First-principles data

NbTiZrN3 (No. 156) by r2SCAN meta-GGA (remark: doubtful: it includes the strain energy of another functional's geometry) => formation energy -1.64 eV/atom
Pt6SeS5Te6 (No. 157) by PET-OMat-S (machine-learned potential) (remark: doubtful: it includes the strain energy of another functional's geometry) => formation energy -0.32 eV/atom
Ge2SiC (No. 160), (11-20) surface plane, film thickness 7.1 Å by DFT (PBE) => density of states within about 0.2 eV of the Fermi level 0.225 states/eV per atom
Rh3Te4 (No. 12), (001) surface plane, film thickness 17.8 Å by DFT (PBEsol) => mean distance to the nearest neighbour 2.592 Å, distance between the film's outermost nuclei 16.89 Å, shortest distance between two atoms 2.547 Å
SrNaAs (No. 189), (10-10) surface plane, film thickness 13.5 Å by DFT (PBEsol) => ionization potential 2.79 eV
In2GaAlO6 (R3), Hg substituting for Ga, 1 in 4 by DFT (PBEsol) => lattice constant a 5.265 Å, lattice constant c 13.80 Å, mean distance from the doped site to its 6 nearest neighbours 2.262 Å, change in volume per atom 3.722 %
LaSnPb2 (P4/mmm) by DFT (PBE) => transverse speed of sound in a polycrystal 1.552 km/s, elastic Debye temperature 166.4 K
ZrHfN2 (No. 187), (11-20) surface plane, film thickness 9.5 Å by DFT-LDA => work function 3.39 eV
Sb4As3Br3 (C2/m), sheet, 2 layers by PBE+D3(BJ) => work function 4.87 eV
PbMg3Ag4Pt4 (No. 25) by MACE-MPA-0 (machine-learned potential) => formation energy -0.24 eV/atom
NiCoTe2 (No. 164), Sb(Te), doped with 5.56% antimony by DFT-LDA => density of states within about 0.4 eV of the Fermi level 0.829 states/eV per atom
Ge3Sn2SiN8 (No. 5) by DFT (PBE) (remark: doubtful) => hole mass (harmonic mean over directions) 1.642 m_e